We ran r2SCAN on GeGa2O4 (Ama2) (+1% biaxial strain in the (010) plane) and found that its lattice constant a is 8.368 Å, its lattice constant b is 9.701 Å, its lattice constant c is 5.128 Å, its density is 4.405 g/cm³, its mean distance to the nearest neighbour is 1.838 Å and its shortest distance from Ga to its first shell of neighbours is 1.781 Å.